Compound	Symmetry	System	Method	ΔHf [eV/atom]	experiment
Ba₇B₄S₁₃	C2/c	-	r2SCAN+rVV10	-1.76	-
Gd₃MoO₇	P2₁2₁2₁	-	r2SCAN+U	-3.31	-
CaMgGe₃O₈	R3̄m	spin-restricted	r²SCAN	-2.22	-
α-Ga₄GeO₈	C2/m	-	HSE	-1.90	-
MnFe₃Al₄	P4/mmm	-	r²SCAN	-0.28	-
Hf16Ti16C32N	Cm	no spin	r²SCAN	-0.97	-
Ca₃BN₃	P4/mmm	-	r2SCAN+rVV10	-1.32	-
boron monoselenide (BSe)	R3̄m	-	r2SCAN+D4	-0.23	-
Pb₃O₂Br₂	Pnma	-	r²SCAN	-1.25	formation enthalpy -738.06 kJ/mol
Pt₁₅GeB₁₆	Cm	-	r²SCAN	-0.14	-
Sc₃TiO₆	R3̄	-	r2SCAN+rVV10	-3.71	-
HfZr3N4	R-3m	-	r²SCAN	-1.94	-
Hf₄SnC₃	P6₃/mmc	-	r2SCAN+rVV10	-1.02	-
BaPd₂Zn₂	Fddd	-	r²SCAN	-0.55	-
PdAl₃₁Bi₁₆Sb₁₆	C2	-	r2SCAN+rVV10	-0.08	-
MnCo7	P-6m2	-	r²SCAN	0.07	-